formula  symmetry  case  functional  remark  result
CdAu3  Pm-3m  -  MS-B86bl  -  electronic DOS in a window of about ±0.2 eV centered on the Fermi energy 0.311 states/eV per atom
ZnNi2In  P63/mmc  -  SevenNet-0 (machine-learned potential)  without LO-TO splitting  top zone-centre optical mode 206 cm^-1
TiTeHBr  R3m  -  r²SCAN+D3(BJ)  -  ρ 5.693 g/cm3; average nearest-neighbor distance 2.362 angstrom; a-axis length 3.484 angstrom; lattice parameter c 21.35 angstrom; Ti-site bond length averaged over the 3 nearest neighbours 2.012 angstrom
Sr5BaSSe3Te2  Cm  -  DFT-HSE06  -  average volume per atom 33 Å3/atom
ordered Ga0.4Al0.6As  Cm  -  DD-RSH-CAM  -  calculated minimum direct band gap 2.237 eV
LiLuNiSn  F-43m  -1% biaxial strain in the (001) plane  DFT-HSE06  -  calculated minimum direct band gap 1.087 eV; elastic strain energy 1.901 meV/atom; mean in-plane stress σ∥ (positive = tensile) -1.858 GPa
HgK2BrCl3  Cm  -  DFT-PBEsol  doubtful: the cell and its end members may not have kept one structure  enthalpy of mixing ΔH_mix from the C2/m end members K2HgCl4 and K2HgBr4 0.883 meV/atom
Rh4Ba2Ge2AsP  Amm2  -  PET-OMAD-S (machine-learned potential)  -  average volume per atom 20 Å3/atom